With r2SCAN meta-GGA, we obtain for CaF₅V (space group C2/c) a G-modulus of 33.1 GPa and a Young's modulus of 87.4 GPa.
With r2SCAN meta-GGA, we obtain for InSe₄Zr₂ (space group P2/m) a G-modulus of 18 GPa and a Young's modulus of 46 GPa.
Calculations on AsRhSb (space group P2₁/c) with HSE06 hybrid DFT yield a computed VBM–CBM gap of 0.59 eV. When it is measured, the band gap is 0.4 eV (ceramic, 300 to 500 K, approximate thermal gap, sintered sample, resistivity vs temperature).
Calculations on C₄CoSc₃ (space group Immm) with r²SCAN+rVV10 yield a K0 of 187 GPa.
Calculations on BiGaO₆Te (space group P312) with HSE06 hybrid DFT yield an atomic volume of 12.8 Å^3/atom.
Calculations on InSiO3 (space group P-31m) with r2SCAN meta-GGA yield a ρ of 4.70 g/cm^3, an E_compound − E_competing phases of 301 meV atom⁻¹ and an E_coh of 5.24 eV atom⁻¹.
Calculations on Ag2Mg2TeO6 (space group C2/m) with HSE06 hybrid DFT yield a computed direct band gap of 2.84 eV.
With the Boltzmann equation for a metal (on r²SCAN's electron-phonon coupling, with PBEsol's spin-orbit correction), we obtain for Nb5W3 (space group P4/mmm) an electron mean free path λ at 300 K (r2SCAN, with any SOC correction) of 7.4 nm, a phonon contribution to the electrical resistivity at 300 K of 10.74 μΩ·cm, a r2SCAN resistivity of a square wire of width 8 nm at 300 K, including any spin-orbit correction of 16.9 μΩ·cm, a r2SCAN Drude scattering time τ of electrons at 300 K, including any SOC correction of 9.4 fs, a resistivity anisotropy ρ_max/ρ_min (r2SCAN, with any spin-orbit correction) of 1.86 and a phonon-limited resistivity at 300 K along the most conductive direction (r2SCAN, with any spin-orbit correction) of 9.09 μΩ·cm.
With r²SCAN with independent particles and HSE06's gap, where absorption reaches 1 per μm, we obtain for Cu3Ga3SiSe8 (space group P-4) a photon energy at which the absorption coefficient reaches 1 μm⁻¹ of 2.02 eV.
Calculations on Ga2SbP (space group I-42d) with HSE06 hybrid DFT yield an atomic volume of 24.2 Å^3/atom.
Calculations on AlSnV₄ (space group P3m1) with r2SCAN meta-GGA yield a majority-minus-minority spin polarisation of the current of 9 %, an ωp,min over all directions of 2.15 eV, a maximum plasma frequency over all directions of 3.06 eV, a ρλ figure of merit of 19.2 10⁻¹⁶ Ω m², a resistivity–mean free path product along the most favorable axis of 16.5 10⁻¹⁶ Ω m² and a product of bulk resistivity and mean free path along the least favourable axis of 28.5 10⁻¹⁶ Ω m².
With r2SCAN meta-GGA, we obtain for Ce2NiRu3Si4 (space group P-4m2) an atomic volume of 16.8 Å^3/atom.
With r²SCAN+rVV10, we obtain for MgInAlS4 (space group I-4) a magnetic moment of 0.00 Bohr magnetons per atom.
With r2SCAN meta-GGA, we obtain for AlMoSi(0001) (space group P3₂12) an electron work function of 4.08 eV.
Calculations on Ir₂Sm₅Tl (space group I4/mcm) with r2SCAN meta-GGA yield a ρ of 10.32 g/cm^3, an E_compound − E_competing phases of -1 meV atom⁻¹ and a Fermi-level density of states of 1.03 per eV per atom.
With an optimally tuned hybrid (PBE-based), we obtain for CuIn₃Se₅ (space group P1) a tuned short-range exact-exchange mixing parameter of 29.6 % and a Wannier spread Ω of the orbital used for tuning of 2.64 Å².
Calculations on B20 RuGe (space group P213) with r2SCAN meta-GGA yield a r2SCAN-calculated ε_inf of 42.21.
With r2SCAN meta-GGA, we obtain for Rh3Bi2S2 (space group C2/m) a computed VBM–CBM gap of 0.00 eV.
With r2SCAN meta-GGA, we obtain for Ga₃InSe₄ (space group P6₃mc) an E_f of -0.67 eV atom⁻¹.
With r²SCAN+rVV10, we obtain for ScSe₃Tl₃ (space group P2₁/m) a G-modulus of 13 GPa and a Young's modulus of 33 GPa.
With r2SCAN meta-GGA, we obtain for β-tin(001) a surface energy of 0.48 J m-2. Experimentally, Sn (I41/amd) has a mean surface energy of 0.685 J/m² (in Sn vapour, wire stretching).
Calculations on NbOY₃(310) (space group Pm3̄m) with r²SCAN+rVV10 yield a surface energy of 1.47 J m-2.
With r2SCAN meta-GGA, we obtain for CdCu₂S₂SiTe₂(100) (space group C2) (remark: may be polar) a surface energy of 0.77 J m-2.
Calculations on chalcopyrite silver gallium telluride with MPB, on r²SCAN+rVV10 with the gap of HSE06 yield a minimum pitch between two waveguides at 1550 nm of 1161 nm.
With AMSET without the carriers' screening of phonons (r²SCAN's bands fitted to HSE06's, with spin-orbit coupling), we obtain for MgP2 (space group I4122) a fraction of electron scattering due to polar phonons in the pure crystal at 600 K of 98 %, a ratio of the maximum n-type power factor along the best axis to the worst-axis power factor at the same carrier concentration (AMSET, 600 K) of 2.6, an n-type PF_max at 600 K (AMSET, best axis) of 24.8 μW/(cm K²), a σ (AMSET, ne = 10¹⁹ cm⁻³, T = 600 K) of 114 S/cm and a μn from AMSET at 600 K and 10¹⁹ electrons/cm³ of 71 cm²/Vs.
Calculations on Li2CeP2 (space group P-3m1) with r²SCAN+rVV10 yield a K0 of 59 GPa.
Calculations on Dy2ZnS4 (space group Pnma) with r²SCAN+rVV10 yield a K0 of 74 GPa.
With DFT (PBEsol), we obtain for Sc₄Zn(103) (space group I4/mmm) an electron work function of 3.61 eV.
With r2SCAN meta-GGA, we obtain for FePd2Pt5 (space group I4/mmm) an atomic volume of 14.9 Å^3/atom.
Calculations on L11 CuPt (space group R3̄m) with Ziman's formula (on r²SCAN's electron-phonon coupling, with PBEsol's spin-orbit correction) yield a r2SCAN phonon-limited temperature coefficient of resistivity α at 300 K with any correction for spin-orbit coupling of 0.356 % per K.
With r²SCAN+rVV10, we obtain for BaBi₆La₅ (space group C2/m) an atomic volume of 37.6 Å^3/atom.
With r2SCAN meta-GGA, we obtain for GePd₈ (space group I4/mmm) a ρ of 11.51 g/cm^3, an E_compound − E_competing phases of 42 meV atom⁻¹, an E_coh of 4.24 eV atom⁻¹ and a Fermi-level density of states of 1.16 per eV per atom.